DFT results

With DFT-PBE, we obtain for Pd<sub>2</sub>AuAg in P2/m a density of states within about 0.4 eV of the Fermi energy of 0.553 states/eV per atom.